First-principles data

Calculations on cubic BAs [F-43m] (-2.4% biaxial strain in the (001) plane, other dimensions held) with GW (G0W0@PBE) yield a calculated direct gap Eg,dir of 4.058 eV. Experiment gives unstrained BAs (F-43m) a smallest direct gap of 4.12 eV (298 K, ellipsometry).
Calculations on trigonal WMoSe₃Te [P3m1] (at 1.5 GPa) with HSE06@PBE yield a calculated direct gap Eg,dir of 1.853 eV.
Calculations on O1-NiO2 [P-3m1] (+1.5% biaxial strain in the (0001) plane) with LDA (VWN) yield a calculated direct gap Eg,dir of 0.871 eV.
With PBE+D3(BJ), we obtain for rhombohedral Bi₃SbSe₃Te₃ [R3m] (+4.5% shear strain between [11-20] and [1-100]) (remark: doubtful: the gap is so narrow that the bands may be crossed or inverted) a calculated direct gap Eg,dir of 0.111 eV.
With DFT (PBE), we obtain for rutile GeO₂ (+1.6% biaxial strain in the (001) plane) a calculated direct gap Eg,dir of 1.108 eV. Experimentally, unstrained GeO2 (rutile, P42/mnm) has an optical gap of 5.35 eV (direct-allowed transition).
With HSE06@PBE, we obtain for orthorhombic WO₂F₂ [Pmc2₁] (+2% biaxial strain in the (100) plane) a calculated direct gap Eg,dir of 4.980 eV.
Calculations on cubic Na₂PtH₆ [Fm-3m] (+1% biaxial strain in the (001) plane) with DFT (PBEsol) yield a calculated direct gap Eg,dir of 4.158 eV.
Calculations on a nanosheet of AgInI₂ (+0.8% uniaxial strain along a shortest lattice vector) with HSE06@PBE yield a calculated direct gap Eg,dir of 2.889 eV.